Simulation summary

solid In(C10H18NO2)2Cl (C10H18NO2 has SMILES CCOCCCN=C(C)C=C(C)[O-]), molecular crystal, space group P21/c, 4 formula units per primitive cell, hypothetical packing copied from the Ga analogue
functional: rev-vdW-DF2
remark: this method missed its lab check on differences between like compounds; this functional's sublimation energies depend on the pseudopotentials
E_sub (no ZPE or thermal corrections): 182.9 kJ/mol
heat of sublimation at 298 K (approximated as static energy − 2RT): 178.0 kJ/mol
negative of the intermolecular lattice energy: 194.3 kJ/mol
energy change upon gas-phase geometry optimization of a molecule extracted from the crystal: -11.4 kJ/mol

solid Hf(hmds)2Cl2, molecular crystal, space group P212121, 4 formula units per primitive cell, hypothetical packing copied from the Ti analogue
functional: PBE0-D4//rev-vdW-DF2
remark: the same calculation in rev-vdW-DF2 missed its lab check on differences between like compounds; the real compound may be bridged, and far less volatile
E_sub (no ZPE or thermal corrections): 102.9 kJ/mol
heat of sublimation at 298 K (approximated as static energy − 2RT): 97.9 kJ/mol
ΔE_disp (D4 part of the static sublimation energy): 121.0 kJ/mol

solid Ru(C9H12)(C10H8) (C9H12 has SMILES C1=CC2CC=CC(C1)C2, C10H8 has SMILES c1ccc2ccccc2c1), molecular crystal, sp. gr. P-1, Z(primitive) = 2
functional: PBE0-D4//rev-vdW-DF2
remark: the same calculation in rev-vdW-DF2 missed its lab check on differences between like compounds
E_sub (no ZPE or thermal corrections): 111.5 kJ/mol
enthalpy of sublimation at 298 K: 106.7 kJ/mol
ΔE_disp (D4 part of the static sublimation energy): 124.8 kJ/mol

solid Ta(C2H6NO)2(NMe2)3 (C2H6NO has SMILES CN(C)[O-]), molecular crystal, sp. gr. P21/c, Z(primitive) = 4
functional: rev-vdW-DF2
remark: this method missed its lab check on differences between like compounds; this functional's sublimation energies depend on the pseudopotentials
E_sub (no ZPE or thermal corrections): 106.0 kJ/mol
heat of sublimation at 298 K (approximated as static energy − 2RT): 101.1 kJ/mol
negative of the intermolecular lattice energy: 109.6 kJ/mol
energy change upon gas-phase geometry optimization of a molecule extracted from the crystal: -3.5 kJ/mol

solid Ca(diglyme)(C2H12B2N)2 (C2H12B2N has SMILES [BH3-][N+]([BH3-])(C)C), molecular crystal, space group Pnma, 4 formula units per primitive cell
functional: rev-vdW-DF2
remark: this method missed its lab check on differences between like compounds; this functional's sublimation energies depend on the pseudopotentials
E_sub (no ZPE or thermal corrections): 150.2 kJ/mol
heat of sublimation at 298 K (approximated as static energy − 2RT): 145.3 kJ/mol
negative of the intermolecular lattice energy: 157.1 kJ/mol
energy change upon gas-phase geometry optimization of a molecule extracted from the crystal: -6.9 kJ/mol

solid Si5H8Cl4 (SMILES Cl[SiH2][Si]([SiH2]Cl)([SiH2]Cl)[SiH2]Cl), molecular crystal, space group I-4, 1 formula unit per primitive cell
functional: r2SCAN-D4//rev-vdW-DF2
remark: the same calculation in rev-vdW-DF2 missed its lab check on differences between like compounds
E_sub (no ZPE or thermal corrections): 99.7 kJ/mol
enthalpy of sublimation at 298 K: 93.4 kJ/mol
ΔE_disp (D4 part of the static sublimation energy): 60.1 kJ/mol

solid V(thd)2O, molecular crystal, space group P21, 2 formula units per primitive cell, an ordered model of a disordered crystal
functional: rev-vdW-DF2
remark: this method missed its lab check on differences between like compounds; this functional's sublimation energies depend on the pseudopotentials
E_sub (no ZPE or thermal corrections): 149.1 kJ/mol
heat of sublimation at 298 K (approximated as static energy − 2RT): 144.1 kJ/mol
negative of the intermolecular lattice energy: 161.9 kJ/mol
energy change upon gas-phase geometry optimization of a molecule extracted from the crystal: -12.8 kJ/mol

the sublimation 1/4 Ta4F20(s) → TaF5(g), molecular crystal, space group C2/m, 1 formula unit per primitive cell
functional: rev-vdW-DF2
remark: this method missed its lab check on differences between like compounds; this functional's sublimation energies depend on the pseudopotentials
E_sub (no ZPE or thermal corrections): 94.8 kJ/mol
enthalpy of sublimation at 298 K: 90.1 kJ/mol